Calculated properties

crystal, system, functional, remark, result
bare (001) surface of monoclinic ZrO2, "etch step *OH + *OH → *O + H2O(g) (H2O forming from OH and a neighbouring OH; once the site has reacted with 2 HF), 1.07 nm² slab model", transition-state theory on r2SCAN+rVV10, "not checked against measurements; the initial surface may have a lower form; the products lie above the transition state; the surface is metastable, as it has a lower form", "barrier-crossing rate constant at 25 °C, expressed as log10(k/s⁻¹) -4.8; barrier-crossing rate constant at 250 °C, expressed as log10(k/s⁻¹) 2.9; barrier-crossing rate constant at 600 °C, expressed as log10(k/s⁻¹) 7.0"
amorphous SiO2 with 4.1 OH per nm², "reaction O-H* + O-P(NMe2)2* → (O)2P(NMe2)* + HNMe2 (later ligand exchange; following O-H* + P(NMe2)3 → O-P(NMe2)2* + HNMe2; the grafted P is bonded to one O of the surface), 1.45 nm² cell", transition-state theory on HSE06-D3(BJ)//r2SCAN+rVV10 with a CCSD(T) cluster correction, r2SCAN+rVV10 missed its lab check on barriers; a lower path may exist; one patch of a glass that a learned potential made, lg(k/s⁻¹) for passage through the transition state at 100 °C -5.3; lg(k/s⁻¹) for passage through the transition state at 200 °C -1.2; lg(k/s⁻¹) for passage through the transition state at 300 °C 1.4; lg(k/s⁻¹) for passage through the transition state at 400 °C 3.3